formula; space group; case; theory; remark; result
monoclinic ZrNb4; C2/m; in the unit cell of TiNb4; PBEsol; -; min. optical phonon freq. at Γ (imag. as negative) 76.52 cm^-1
tetragonal CaPbN2; I-42d; -; r2SCAN; -; min. optical phonon freq. at Γ (imag. as negative) 124.7 cm^-1
rhombohedral Mg3Ga2O6; R3m; -; MACE-MPA-0 (machine-learned potential); -; min. optical phonon freq. at Γ (imag. as negative) 61.70 cm^-1
Ruddlesden–Popper antiperovskite Li7O2Br3; -; -; PBEsol; -; "min. optical phonon freq. at Γ (imag. as negative) 76.46 cm^-1; orientation-averaged phonon thermal conductivity at 300 K 2.394 W/m-K; κ_ph(300 K) perpendicular to the c axis 2.843 W/m-K; c-axis component of the lattice thermal conductivity tensor at 300 K 1.495 W/m-K; direction-averaged lattice contribution to the thermal conductivity at 300 K with every element isotopically pure 2.421 W/m-K"
hexagonal V4AuCuC2; P-6m2; -; PBEsol; -; "min. optical phonon freq. at Γ (imag. as negative) 70.90 cm^-1; phonon-induced electrical resistivity parallel to the basal plane at 300 K 29.22 micro-ohm cm; c-axis electron-phonon resistivity at 300 K 22.37 micro-ohm cm; electron-phonon coupling parameter 0.444; electronic mean free path at T = 300 K 4.552 nm"
In2Al3P5; I-4m2; at 3 GPa; LDA; -; min. optical phonon freq. at Γ (imag. as negative) 53.64 cm^-1
orthorhombic SiSSe; Cmmm; at a pressure of 2 GPa; rev-vdW-DF2; -; min. optical phonon freq. at Γ (imag. as negative) 59.62 cm^-1
tetragonal AgCuCdSnS4; I-4; -; r2SCAN; -; "min. optical phonon freq. at Γ (imag. as negative) 44.31 cm^-1; orientation-averaged phonon thermal conductivity at 300 K 2.146 W/m-K; κ_ph(300 K) perpendicular to the c axis 2.270 W/m-K; c-axis component of the lattice thermal conductivity tensor at 300 K 1.897 W/m-K; direction-averaged lattice contribution to the thermal conductivity at 300 K with every element isotopically pure 2.158 W/m-K"
tetragonal EuVNiAs2; I-4m2; -; r2SCAN; -; min. optical phonon freq. at Γ (imag. as negative) 76.85 cm^-1
Li3Ga; Fm-3m; -2.4% biaxial strain in the (110) plane; PET-OMat-S (machine-learned potential); -; min. optical phonon freq. at Γ (imag. as negative) 203.4 cm^-1
monoclinic Ag2PbBr4; C2/m; under biaxial strain of +1.5% in the (010) plane, other dimensions fixed; GFN1-xTB (tight binding); doubtful: it relaxed to a cell whose proportions differ from the given one's by over 8%; min. optical phonon freq. at Γ (imag. as negative) 32.57 cm^-1
zinc orthosilicate phase III; -; -; r2SCAN; -; min. optical phonon freq. at Γ (imag. as negative) 68.03 cm^-1